Formula	Symmetry	Case	Method	Surface energy γ [J m⁻²]
ordered Ba$_{0.5}$Sr$_{0.5}$F(11-20) slab	R-3m, No. 166	4.4 Å thick layer	r2SCAN	0.40